SnYZn (space group Ima2, #46) | DFT-PBEsol | N(E) within ~0.2 eV of E_F: 0.604 states/eV per atom
MnFeCo3Pd3 (space group Pmmm), +4.5% shear strain between [100] and [001] | PW91 | N(E) within ~0.2 eV of E_F: 1.129 states/eV per atom | spin polarization near the Fermi level: -16.76 % | maximum atom-resolved spin moment: 2.997 μ_B